Compound; System; Method; Remark; Hafnium 4f7/2 core-electron binding energy shift (ΔCEBE) from the same level in the substrate [eV]
clean m-HfO2(001); "surface Hf atom (bonded to 6 O, and to F of the adsorbate; 1.1 Å below the adsorbate-free surface's top heavy atom; Hf-O 1.97 to 2.62 Å, Hf-adsorbate F 2.16 Å) beside reacted hexafluorobutadiene (split into C4F4 (on Hf and O) and 2 × F (on Hf)), adsorbed at an areal density of 0.95/nm²"; PBEsol ΔSCF on r2SCAN+rVV10 geometries; "its lab check passed, but had no case like this; the surface is metastable, as it has a lower form; other products may be lower; less sure for a transition metal in a compound"; -0.26